Computed values

Q: What does r2SCAN give for Ga2O3 (gallium(III) oxide) (R-3c, #167) (corundum lattice, sheared along [-1100] on the (0001) plane, remaining stresses kept at zero)?
A: The distance between the Ga-O neighbours that the load stretches most (at 0% shear strain) is 2.076 Å, the distance between the Ga-O neighbours that the load stretches most (at 1.4% shear strain) is 2.093 Å, the distance between the Ga-O neighbours that the load stretches most (at 3.5% shear strain) is 2.120 Å, the distance between the Ga-O neighbours that the load stretches most (at 7% shear strain) is 2.172 Å, the distance between the Ga-O neighbours that the load stretches most (at 10.5% shear strain) is 2.235 Å and the distance between the Ga-O neighbours that the load stretches most (at 14% shear strain) is 2.308 Å.

Q: What does r²SCAN on r²SCAN+rVV10 geometries give for a C atom (in CO; bonded to O, and to 3 Cu of the surface) of the adsorbed product of the step CoCp(CO)2 → Co(C5H5)(CO)* + CO* on clean Cu(111) (surface coverage 1.14 nm⁻²) (remark: not fully relaxed in its magnetic state; the product may have lower forms)?
A: The Bader charge of C (ground state) is 0.72 e, the Bader charge of C (with the core hole, counting its charge) is -0.01 e and the adsorbate's gain of Bader electrons with the core hole (which overstates the charge transfer) is 1.19.

Q: What does rev-vdW-DF2 give for CH3OH on the Al/Ru-terminated (110) surface of RuAl?
A: The zero-point energy change on adsorption is 0.05 eV, the net Bader charge on the adsorbate is 0.02 e, the work function change on adsorption (one adsorbate per 1.01 nm²) is -0.74 eV and the highest harmonic wavenumber of the adsorbate is 3591 cm-1.

Task: estimate the r²SCAN ΔSCF on r²SCAN+rVV10 geometries result for an O atom (in C6H14O3V; bonded to V; accepting an H bond from O) of the adsorbed product of the step O-H* + VO(OiPr)3 → O-VO(OiPr)2* + iPrOH on (0001)-oriented α-Al2O3 with its surface hydroxylated to 15.3 bridging OH per nm² (surface coverage 0.73 nm⁻²) (remark: not checked against measurements; the product may have lower forms).
Answer: initial-state part of the O 1s shift (relative to O bonded to V in gaseous VO(OiPr)3) -0.22 eV

Q: What does PBE0-D3(BJ)/SMD//B3LYP-D4 give for the aqueous-phase reaction between H2O and AlCl2(PH2)(H2O) forming PH3 and AlCl2(OH)(H2O) (in pure water, 1 M undissociated molecules, continuum solvation only) (remark: checked against only a few measurements)?
A: The Gibbs energy of reaction at 25 °C is -75.7 kJ/mol.

Q: What does RPBE ΔSCF on r²SCAN+rVV10 geometries give for a C atom (bonded to H, 2 C and Ru; one of 5 alike) of intact adsorbed RuCp2 on clean Ru(0001) (surface coverage 0.99 nm⁻²) (remark: not checked against measurements; partly dissociated, with a bond stretched by over 18%; a charge-transfer final state, so the main line may lie higher)?
A: The core-level C 1s binding-energy shift (relative to C bonded to H, 2 C and Ru in gaseous RuCp2, after adding the adsorbate-free surface's work function) is -0.36 eV.

Q: What does r²SCAN+rVV10 give for a w-Al0.67Sc0.33N(0001) capacitor (Mo(110) electrodes, shorted, V = 0) (8 cation planes thick, ordered alloy with zigzag chains of the rarer cation, at +1% biaxial strain, bcc Mo strained to fit the film, abrupt single-domain model, at the interface that the polarization points away from) (remark: not checked against measurements)?
A: The areal density of contacts from the film's N to the electrode's Mo is 18.9 per nm², the shortest length of contacts from the film's N to the electrode's Mo is 2.06 Å, the mean length of contacts from the film's N to the electrode's Mo is 2.33 Å, the areal density of contacts from the film's Al to the electrode's Mo is 13.0 per nm², the shortest length of contacts from the film's Al to the electrode's Mo is 2.64 Å and the mean length of contacts from the film's Al to the electrode's Mo is 2.90 Å.

Task: estimate the HSE06 result for Hf0.5Zr0.5O2 in the tetragonal P42/nmc phase with 3.12% gallium and 3.12% phosphorus substitution on the cation sublattice (zero stress, one Hf15Zr15GaPO64 special quasirandom structure (SQS)) (remark: not checked against measurements; the tetragonal cell is distorted, and is tetragonal only on average).
Answer: calculated band gap (counting any defect levels) 5.93 eV

Task: estimate the HSE06-D3(BJ)//r²SCAN+rVV10 result for the reaction N-Ti(NH2)2(NMe2)* + NH3 → N-Ti(NH2)3* + HNMe2 (co-reactant's ligand exchange; following N-H* + Ti(NMe2)4 → N-Ti(NMe2)3* + HNMe2 and then N-Ti(NMe2)3* + NH3 → N-Ti(NH2)(NMe2)2* + HNMe2 and then N-Ti(NH2)(NMe2)2* + NH3 → N-Ti(NH2)2(NMe2)* + HNMe2; the grafted Ti is bonded to one NH of the surface) on (0001)-oriented beta-Si3N4 with surface concentrations of 6.0 NH2/nm2 and 6.0 NH/nm2 (in-plane supercell area of 1.50 nm²) (remark: r2SCAN+rVV10 missed its lab check on barriers).
Answer: activation barrier (from the adsorbed state) 1.00 eV, transition-state energy (relative to the separated reactants) 0.55 eV, reverse barrier (from the adsorbed products) 0.34 eV and overall barrier (largest rise from any state to a later one, desorption included) 1.00 eV

Q: What does optB86b-vdW on r²SCAN geometries give for Sc migration by the vacancy mechanism in TaN (P-6m2) (on Ta's site, paired with a vacancy of Ta) (remark: not checked against measurements)?
A: The solute-vacancy binding energy (positive if they attract) is 0.52 eV.

Task: estimate the HSE06 result for the Be-vacancy pair (BeGa–VN) in wurtzite gallium nitride (P63mc, #186) (charge +1, spin 1/2, about C3v symmetry, nucleus: Ga with 4 N at 1.94 to 1.97 Å, 5.26 Å from the atom with the most spin, mean of 3 alike) (remark: this charge is never the stable one; rough, as it's sensitive to the k-mesh; the isotropic part lacks core polarization).
Answer: isotropic ⁶⁹Ga hyperfine coupling a 13.7 MHz and axial ⁶⁹Ga hyperfine coupling b (A∥ = a + 2b) 0.54 MHz

Task: estimate the r2SCAN result for Fe at the coincidence interface of Cu(111) with bcc Ta(110) (one solute atom per 0.78 nm², matched at 14:10 surface cells, rotated by 10.2°, Ta strained by 3.1% and -2.7%) (remark: this method missed its lab check; an idealized interface, with no sites tried inside the Ta; the conductor would break within itself first).
Answer: Rice-Wang change in the work of separation per solute atom (negative if embrittling) (solute on the Cu fracture surface) 0.29 eV and change in the work of separation per area (solute on the Cu fracture surface) 0.06 J/m²